First-principles data

Formula & Case & Functional & Remark & Harmonic frequency [cm-1] \\
\hline
otherwise H-terminated Si(001)-2×1 & band of the umbrella of GeH3 bonded to Ge (one mode per cell) at the reacting site after the step GeH4(g) → GeH3* + H* (at the two atoms of one dimer (bare Ge and bare Ge)), 2.4 nm² supercell & PBEsol & the product may have lower forms & 732 \\